Calculated properties

[PBEsol] PdPtGe [P4/nmm]: volume = 15.6 Å³/atom
[r2SCAN] Cu2HfP2 [P-3m1], under an applied pressure of 2 GPa: volume = 15.0 Å³/atom
[PBEsol] Ba2CaH6 [Fm-3m]: volume = 16.1 Å³/atom
[AM05] Hf2GaBi3 [P-4m2], -4.5% (001) biaxial strain: volume = 22.0 Å³/atom